DFT results

optPBE-vdW gives SnWO₅ (No. 5) (remark: doubtful: it includes the strain energy of another functional's geometry) an energy of formation of -2.02 eV/atom.